Calculated properties

crystal	symmetry	theory	remark	result
Ga1 Li4 O6 Pt1	C2	r2SCAN	-	N(E_F) with SOC 0.44 per eV per atom
Cu1 In1 Se4 Sn1	Imma	r²SCAN+rVV10	-	volume 23.8 Å³/atom
CaIrO3	P6322	r2SCAN	-	real part of the dielectric function at 633 nm 3.3; imaginary part of the dielectric function at 633 nm 0.13
C10H17Br2N3	P21	r²SCAN+rVV10	-	E_form -0.19 eV/atom
Ge1 Ir2 Zr2	C2/c	r2SCAN	-	Ir–Ge nearest-neighbor distance 2.53 Å; Zr–Ir nearest-neighbor distance 2.73 Å
Cd1 In2 S2 Se2	C2	r²SCAN+rVV10	-	E_form -0.73 eV/atom
C1 In2 Ti2	R-3m	r2SCAN	-	zz component of the Ti electric-field-gradient tensor in its principal axis system 2.48 ×10²¹ V/m²; asymmetry parameter of the electric field gradient at Ti 0.00; magnitude of the Ti quadrupole coupling constant 14.8 MHz; highest nuclear quadrupole resonance frequency of titanium 3.17 MHz; zz component of the In electric-field-gradient tensor in its principal axis system -19.8 ×10²¹ V/m²; asymmetry parameter of the electric field gradient at In 0.00
At2 Ge1 Tm2	P-3m1	r²SCAN+rVV10 shifted to the HSE06 gap	4f levels left out	computed optical absorption onset relative to E_g 0.60 eV; direct absorption edge (α = 10 μm⁻¹) 1.14 eV; direct-transition absorption coefficient α(589 nm) 25 per μm; maximum theoretical PV efficiency for a 0.5-micrometer-thick absorber (direct absorption only) 9.3 %
rubidium hexabromostannate(IV)	I4/m	r²SCAN+rVV10	-	electron effective mass 0.37 m0
Be12 Ta1	I4/mmm	r2SCAN	-	density of electronic states at ε_F 0.19 per eV per atom
Ba2MoO5	I4mm	r2SCAN	elastically unstable	ρ 5.10 g/cm³
Ca2ZnN2	C2/m	r2SCAN	-	elastic tensor component C11 111 GPa; elastic tensor component C12 48.5 GPa; elastic tensor component C13 11.4 GPa; elastic tensor component C22 174 GPa; elastic tensor component C23 58.8 GPa; elastic tensor component C33 146 GPa
Ni5 Ti7 Zr1	Imm2	r2SCAN	-	4d-projected electron count per Zr site in the occupied bands 3.3; barycentre of the filled part of the Zr 4d band referenced to the Fermi energy -1.65 eV; 3d-projected electron count per Ti site in the occupied bands 3.0; barycentre of the filled part of the Ti 3d band referenced to the Fermi energy -1.58 eV; 3d-projected electron count per Ni site in the occupied bands 8.8; barycentre of the filled part of the Ni 3d band referenced to the Fermi energy -2.48 eV
Cl13 Mo6 Na1	P-1	r²SCAN+U+rVV10	-	electron DOS effective mass 19 m0; effective density of states for electrons at T = 300 K 2.1e+21 cm^-3; energy distance from the lowest conduction band to the next 0.08 eV; m_h* 17 m0; valence-band density-of-states effective mass 13 m0; effective density of states in the valence band at 300 K 1.1e+21 cm^-3
Ti2SnN	R3m	r2SCAN	-	Ti–N nearest-neighbor distance 2.10 Å; Ti–Sn nearest-neighbor distance 2.91 Å
Ba1 Ca1 Li2 P2	P-3m1	r2SCAN	-	Li–P nearest-neighbor distance 2.57 Å; Li–Ca nearest-neighbor distance 2.91 Å; Ba–P nearest-neighbor distance 3.39 Å
B1 Ti1 V1	Cmcm	r2SCAN	-	plasma energy 2.79 eV; rms electron group velocity at E_F 2.11 ×10⁵ m/s; ρ_0 × λ 14.9 ×10⁻¹⁶ Ω m²; smallest principal plasma frequency 2.46 eV; largest intraband plasma frequency 3.11 eV; ρ_0λ along the best axis 12.4 ×10⁻¹⁶ Ω m²
Ga3 Ni2 Y1	P6/mmm	r2SCAN	-	volume 15.7 Å³/atom
Ce2 Ho1 K3 S6	C2/m	r²SCAN+rVV10	-	electron DOS effective mass 1.9 m0; effective density of states for electrons at T = 300 K 6.7e+19 cm^-3; spacing of the two lowest conduction bands in the spin channel of the CBM 0.07 eV; valence-band density-of-states effective mass 32 m0; effective density of states in the valence band at 300 K 4.5e+21 cm^-3; VB1–VB2 splitting in the spin channel of the VBM 0.00 eV
MgPd2Al	P4/mmm	r2SCAN	-	E_form -0.84 eV/atom
LaRhPtIn	P-6m2	r2SCAN	-	Im ε_inter at ħω = 3 eV 10; Im ε_inter at ħω = 5 eV 8.8
Ag12 Ga5 Zn2	C2/m	r2SCAN	-	density of electronic states at ε_F 0.29 per eV per atom
ruthenium monosilicide	C2/m	r2SCAN	-	density of electronic states at ε_F 0.44 per eV per atom
Hf2RhIrGe2	Pmc21	r2SCAN	-	Rh–Ge nearest-neighbor distance 2.48 Å; Ir–Ge nearest-neighbor distance 2.49 Å; Hf–Ge nearest-neighbor distance 2.79 Å